DFT results

At the HSE06+BSE level, Al₂WO₆ [P-31m, no. 162] (biaxially strained by -2.4% in the (0001) plane) shows an EB of the lowest-lying direct exciton of 1.080 eV, a photon energy of the first optically allowed exciton resonance of 3.427 eV and an index of refraction at 589 nm (excitons included) of 2.317.
According to DFT-HSE06, Ba₂Pt₂SnSbGe₄ [Amm2, no. 38] has a formation energy per atom of -0.71 eV atom⁻¹.
At the DFT-HSE06 level, ordered MoGe₀.₄Si₀.₆ [P4/mmm, no. 123] shows an electronic density of states near the Fermi level (within about 0.2 eV) of 0.821 states/eV per atom.
According to rVV10, HfPt₂Se₅Te [P3m1, no. 156] (biaxially strained by -0.8% in the (0001) plane) has an electronic density of states near the Fermi level (within about 0.2 eV) of 0.155 states/eV per atom, a strain energy of 1.244 meV atom⁻¹ and an average in-plane stress (σxx + σyy)/2 (tensile > 0) of -1.054 GPa.